Calculated properties

LiZnSb (P4/nmm)
functional: PBE
remark: doubtful
electronic density of states near the Fermi level (within about 0.2 eV): 0.077 states/eV per atom

As2CdSn (#166)
functional: LDA
electronic density of states near the Fermi level (within about 0.2 eV): 0.537 states/eV per atom
mean Fermi velocity ⟨vF⟩: 8.076 10⁵ m/s
Voigt–Reuss–Hill shear modulus: 31.72 GPa
Hill Young's modulus EH: 83.62 GPa
energy per atom referenced to the I-42d structure: 99.46 meV/atom
Poisson's ratio (Voigt–Reuss–Hill average): 0.318
experimental value: As2CdSn (I-42d): Young's modulus = 75.3 GPa

rocksalt BiY (#225)
functional: LDA
electronic density of states near the Fermi level (within about 0.2 eV): 0.151 states/eV per atom
mean Fermi velocity ⟨vF⟩: 7.774 10⁵ m/s
Drude ħω_p (rms average over x, y and z): 2.758 eV
product of resistivity and electron mean free path, averaged over directions: 49.62 10⁻¹⁶ Ω m²

Pb2S6SnTi (#6)
functional: LDA
electronic density of states near the Fermi level (within about 0.2 eV): 0.114 states/eV per atom

MoS2Se2Sn (#156)
functional: optB88-vdW
electronic density of states near the Fermi level (within about 0.2 eV): 0.278 states/eV per atom

ReSTe, sheet
functional: PBEsol
remark: doubtful
electronic density of states near the Fermi level (within about 0.2 eV): 0.744 states/eV per atom

Ba2O6TaTi (#123), +1.6% [001] uniaxial strain
functional: PBEsol
electronic density of states near the Fermi level (within about 0.2 eV): 0.222 states/eV per atom
strain energy per atom: 2.556 meV/atom
stress along the uniaxial loading direction (positive for tension): 4.055 GPa

Al3N4Ti (#215)
functional: WC
electronic density of states near the Fermi level (within about 0.2 eV): 0.460 states/eV per atom

HfSe8Sn2Zr, nanosheet, isotropic in-plane strain of +1.5%
functional: PBEsol
remark: doubtful
electronic density of states near the Fermi level (within about 0.2 eV): 0.192 states/eV per atom

Cd5S4Se (#71), lattice parameters set to Sn5S4Se values
functional: LDA
remark: doubtful
electronic density of states near the Fermi level (within about 0.2 eV): 0.143 states/eV per atom

HfN4Zr3 (#65)
functional: LDA
electronic density of states near the Fermi level (within about 0.2 eV): 0.324 states/eV per atom

Br6Cs2HgPb (#123)
functional: PBEsol
electronic density of states near the Fermi level (within about 0.2 eV): 0.043 states/eV per atom